Simulation summary

| compound | system | functional | remark | ⁹¹Zr Fermi contact term A_iso [MHz] |
|---|---|---|---|---|
| monoclinic zirconium dioxide | Si_Zr defect, charge +1, spin 1/2, about C1 symmetry, nucleus: Zr with 7 O at 2.08 to 2.19 Å, 2.08 Å from the atom with the most spin | PBEsol on HSE06 geometries | the isotropic part is numerically unsure by about 3 MHz; the isotropic part lacks core polarization | 12.2 |